Calculated properties

- Ru(0001), with a quarter layer of O in hcp hollows (2×2), surface Ru atom (bonded to 9 Ru, and to S of the adsorbate; 1.2 Å below the adsorbate-free surface's top heavy atom; one of 2 alike) beside the adsorbed product of the step H2S → SH* + H* (H2S dissociates at a bond to H), coverage 0.99 per nm²: r2SCAN on r2SCAN+rVV10 geometries (remark: the product may have lower forms) ground-state QTAIM charge of Ru 0.08 e, atoms-in-molecules (AIM) charge on Ru with the core vacancy present and its charge counted -0.22 e, spread of the Ru 3d5/2 initial-state shifts across like atoms (highest minus lowest) 0.18 eV